DFT results

Se diffusion in bulk Rh; RPBE (remark: the same calculation in r2SCAN missed its lab check); energy of substitutional Se relative to the lowest-energy Se configuration there: 0.00 eV; energy of the Se–vacancy complex on Rh sites above the most stable Se configuration there: 1.15 eV